Calculations on La3Ru2Au (P4/mmm) with r²SCAN yield an elastic stiffness constant C11 of 139 GPa, an elastic stiffness constant C12 of 46.0 GPa, an elastic stiffness constant C13 of 61.9 GPa, an elastic stiffness constant C33 of 135 GPa, an elastic stiffness constant C44 of 10.2 GPa and an elastic stiffness constant C66 of 8.3 GPa. Calculations on alpha-CuMoO4 (P-1) with r²SCAN yield an elastic stiffness constant C44 of 21.1 GPa, an elastic stiffness constant C55 of 24.2 GPa, an elastic stiffness constant C66 of 27.4 GPa, an elastic stiffness constant C14 of 0.0 GPa, an elastic stiffness constant C15 of 6.9 GPa and an elastic stiffness constant C16 of 3.4 GPa. With r2SCAN+rVV10, we obtain for C20H16N4O16Pr2 (P-1) an elastic stiffness constant C11 of 80.8 GPa, an elastic stiffness constant C12 of 31.6 GPa, an elastic stiffness constant C13 of 34.3 GPa, an elastic stiffness constant C22 of 40.7 GPa, an elastic stiffness constant C23 of 30.8 GPa and an elastic stiffness constant C33 of 77.7 GPa. With r²SCAN, we obtain for CuGa2Se4 (I-42m) an elastic stiffness constant C11 of 62.3 GPa, an elastic stiffness constant C12 of 43.9 GPa, an elastic stiffness constant C13 of 30.5 GPa, an elastic stiffness constant C33 of 63.4 GPa, an elastic stiffness constant C44 of 28.5 GPa and an elastic stiffness constant C66 of 29.1 GPa.